DFT results

When tetragonal Cu4MnTe4(0 0 1) (I-42m) (11.8 Å film) is calculated with PBEsol, the total magnetic moment per atom is 0.36 μB per atom.

When orthorhombic CoTeBr (Pmmn) is calculated with HSE06, the total magnetic moment per atom is 0.12 μB per atom.

When tetragonal RhNi4Cu4(1 1 0) (I4/mmm) (10.7 Å film) is calculated with r2SCAN, the total magnetic moment per atom is 0.37 μB per atom.

We ran r2SCAN on tetragonal CrIr2Rh (I-4m2) and found that its total magnetic moment per atom is 0.45 μB per atom.

We ran PBEsol on orthorhombic CrGa2Sb2(0 1 0) (Ibam) (11.7 Å film) and found that its total magnetic moment per atom is 0.39 μB per atom.

When orthorhombic FeCo2B(0 1 0) (Pnma) (16.3 Å film) is calculated with HISS (remark: doubtful: the cells may be in different spin or electronic states, so their differences needn't come from the stated change), the total magnetic moment per atom is 1.53 μB per atom.

When tetragonal Co2Ni3(0 0 1) (I4/mmm) (17.5 Å film) is calculated with r2SCAN, the total magnetic moment per atom is 1.18 μB per atom.

We ran r2SCAN on the (010) surface of Ag2Cr2SiS6 (C2/m) (15.4 Å film) (remark: not the ground state) and found that its total magnetic moment per atom is 0.55 μB per atom.